Calculated properties

LAK on r2SCAN geometries gives an O atom (of a hydroxyl; neighbours Ga at 1.87 Å (which has 5 O), Ga at 2.14 Å (5 O); H at 0.971 Å; 0.97 Å from the defect) at interstitial H (charge -1; as a hydroxyl; nearest metals Ga at 2.3 Å, Ga at 2.8 Å, Ga at 2.8 Å, Ga at 2.8 Å and Ga at 3.2 Å) in amorphous In-Ga oxide (In:Ga = 1:5) (remark: such values missed their lab check; a learned potential made the glass; the structure isn't a minimum in HSE06; metals trap two of the electrons, and in HSE06 such forms are almost never as stable as charge +1; the sign means little, as η is near 1) a ¹⁷O quadrupole coupling C_Q (eQV_zz/h) of 6.36 MHz and an asymmetry parameter of the nuclear quadrupole interaction of 0.99.
DFT-r2SCAN gives BAs (F-43m) with Te on 6.25% of the As sites (2.3×10²¹ cm⁻³) (periodic array of neutral dopants, at the undoped r2SCAN lattice, no spin-orbit coupling) (remark: not checked against measurements) an electron–dopant coupling strength (RMS matrix element × cell volume, Δk = 1.31 Å⁻¹, 0.22 eV from the CB edge) of 8 eV Å³.
HSE06 on r2SCAN geometries predicts that Sn substituting for C at the 30° Shockley partial in carbon (No. 227) (Burgers vector 1/6⟨112⟩, line along ⟨110⟩, glide plane (111), core structure: glide set, with its core atoms paired along the line, one defect per 10.1 Å of line) (remark: the same calculation in r2SCAN missed its lab check in Si) has a dislocation binding energy of the defect with charge 0, positive if attractive of 3.37 eV.
DFT-r2SCAN gives an O atom (bonded to 2 In and 2 Zn; 3.56 Å from the defect) (the lower in shift of 2 such) at an O vacancy (charge +2; the missing O was bonded to 1 In and 2 Zn; nearest metals Zn at 2.0 Å, Zn at 2.1 Å, In at 2.2 Å, Zn at 3.4 Å and Zn at 3.6 Å) in indium zinc oxide (amorphous, 1 In per 1 Zn) (remark: not checked against measurements; a learned potential made the glass; without the cell's charged background, about 0.2 eV higher per unit of positive charge; with the core hole its sign may differ) an O 1s binding energy shift in the initial-state approximation, relative to the O mean in the pristine film of -0.21 eV and a change in the atom's initial-state O 1s binding energy on introducing the defect of -0.38 eV.
r2SCAN+rVV10//rev-vdW-DF2 gives the reaction Rh(cod)(Cp)* → Rh(cod)* + (Cp)* on Rh(111) precovered with 7.6 O per nm² (1.57 nm² cell, cod: 1,5-cyclooctadiene) (remark: the same calculation in rev-vdW-DF2 missed its lab check on clean surfaces' barriers; the layer has a lower arrangement that the search missed; the energy of spin polarization is rev-vdW-DF2's; the search may have missed a lower arrangement of the layer; the path may rise further; any barrier to entering the layer is left out; only an estimate, as no saddle converged; the slab's lower magnetic state isn't used) a transition-state energy referenced to the vapour-phase reactant of -0.61 eV.
DFT-HSE06 predicts that Ir on the Ga site (Ir_Ga) in gallium nitride (charge 0, spin 1, about Cs symmetry, nucleus: Ga with 4 N at 1.91 to 1.95 Å, 3.25 Å from the atom with the most spin, mean of 2 alike) (remark: the isotropic part lacks core polarization) has a ⁶⁹Ga isotropic hyperfine coupling of 16.2 MHz and a Ga-69 dipolar hyperfine constant A_dip (A∥ = A_iso + 2A_dip) of 1.49 MHz.
r2SCAN+rVV10 gives a slab model of the orthorhombic Pbcn Hf0.5Zr0.5O2 (111) surface (free-standing, 5 cation layers) (indices based on a 4.9 × 5.7 × 5.2 Å unit cell, layered Hf/Zr ordering, 1 adsorbed HF per face, 48 Å² surface cell) (remark: not checked against measurements; the bare film is only metastable; it may have no barrier to the lower form; sensitive to the arrangement of H; only metastable) an IE shift vs. bare film (from bulk Ev, avg. of both faces) of 0.27 eV.
DFT-r2SCAN gives a Zn atom (bonded to 3 O; to 4 O without the defect; 1.77 Å from the defect) at an O vacancy with one H 3.0 Å away (charge -1; as H on metal; the missing O was bonded to 2 Ga and 1 Zn; the metals nearest to the vacant site are Zn at 1.8 Å, In at 2.0 Å, In at 2.5 Å, Ga at 3.3 Å and Ga at 3.5 Å) in amorphous multicomponent oxide with In, Ga and Zn cations in a mole ratio of 2:3:1 (remark: not checked against measurements; a learned potential made the glass; metals trap two of the electrons, and in HSE06 such forms are almost never as stable as charge +1; includes a lasting rearrangement of the glass; without the cell's charged background, about 0.2 eV higher per unit of positive charge; with the core hole its sign may differ) a Zn 1s binding energy shift in the initial-state approximation, relative to the Zn mean in the pristine film of 0.52 eV and a change in the atom's initial-state Zn 1s binding energy on introducing the defect of 0.63 eV.
r2SCAN+rVV10//rev-vdW-DF2 gives adsorbed Al(CH3)Cl2 on CoAl(110) (mixed Al/Co termination, Al precoverage 13.2 nm⁻²) (cell cross-section 0.91 nm^2) (remark: the same calculation in rev-vdW-DF2 missed its lab check on clean surfaces; a bond is so stretched that an adsorbate may be little more than its pieces; the slab's lower magnetic state isn't used) an adsorption energy (negative values indicate binding) of -2.23 eV.
PBEsol (partly with r2SCAN force constants) + T-matrix gives Ru on the Al site (Ru_Al) in aluminum nitride (charge state +1) (remark: not checked against measurements; the defect's scattering is probably a little low; a charged defect's resonance can depend on the cell's size; from a small supercell, whose images affect the defect strongly) a first (lowest) phonon-scattering resonance frequency, from phase shifts, whether sharp or broad of 2.6 THz.
r2SCAN+rVV10 predicts that Hf(NEtMe)4 adsorbed on bare GaAs(110) (adsorbed as the whole molecule, 0.55 per square nanometre) (remark: this method missed its lab check) has an E_ads (negative for stable adsorption) of -1.77 eV.
r2SCAN+rVV10 predicts that a C atom (bonded to 2 H, C and Zn, and to Hf of the surface) of intact adsorbed ZnEt2 on amorphous HfO2 with 6.7 F per nm² (coverage 0.84 per nm²) (remark: one small patch, and a learned potential made the glass; the surface is metastable, as it has a lower form; a bond of the surface opens) has a C-H bond distance of 1.10 Å, a C-C bond distance of 1.53 Å, a C-Zn bond distance of 2.00 Å, a C–Hf(surf) bond length of 2.59 Å and a vertical offset Δz from the highest non-H atom of the pre-adsorption surface of -0.1 Å.